At the r2SCAN+rVV10 level, the reaction ZrCp(NMe2)3 → C11H22N3Zr* + H* (by C-H scission; ZrCp(NMe2)3 = (cyclopentadienyl)tris(dimethylamido)zirconium) at a full inhibitor layer of aniline (bound by aniline → C6H6N* + ½ H2; 2.0 per nm²), less one molecule per cell, on clean (110) surface of tungsten (simulation cell cross-section 1.48 nm²) shows a partial charge of the reacting W atom at the transition state from Bader analysis of 0.20 e, a partial charge of the reacting C atom at the transition state from Bader analysis of 0.14 e and a partial charge of the reacting H atom at the transition state from Bader analysis of -0.12 e.